Calculated properties

Task: estimate the r2SCAN+rVV10 result for the band of the N-C stretch of CH2 bonded to C and N (mixed with the C-C stretch of CH3 bonded to C; the lower in wavenumber of 2 such; one mode per cell) at the reacting site after the step O-H* + Hf(NEtMe)4 → O-Hf(NEtMe)3* + HNEtMe on (101) surface of α-cristobalite SiO$_{2}$ with 4.9 Q³ silanols/nm² (1.6 nm² per periodic cell) (remark: such values missed their lab check in r2SCAN+rVV10; the product may have lower forms).
Answer: harmonic vibrational frequency 866 1/cm